Calculated properties

amorphous oxide of Ga and Zn in the atomic ratio 1:1, Ga atom (bonded to 4 O; 3.09 Å from the defect) at an O vacancy (charge 0; the missing O was bonded to 2 Ga and 1 Zn; nearest metals Zn at 1.4 Å, Ga at 1.7 Å, Ga at 3.0 Å, Ga at 3.1 Å and Ga at 3.4 Å) by DFT (r2SCAN) (remark: not checked against measurements; a learned potential made the glass; with the core hole its sign may differ) => ΔE_B(Ga 1s, initial state) with respect to the pristine-film Ga average -0.29 eV, initial-state Ga 1s core-level binding energy shift relative to the same atom in the defect-free structure -0.12 eV
clean germanium (001) surface with a 2×1 reconstruction, reaction GeH3SiH3(g) → GeH2SiH3* + H* (dissociative adsorption) at neighbouring atoms of two dimers in one row (bare Ge and bare Ge), 2.56 nm² simulation cell by r²SCAN+rVV10 => change in activation energy on including ZPE, with the adsorbed state as the initial state -0.07 eV, zero-point energy correction to the transition-state energy relative to the separated reactants -0.06 eV, zero-point energy correction to the adsorption energy before reaction 0.01 eV, zero-point energy correction to the reaction energy from the separated reactants to the product 0.01 eV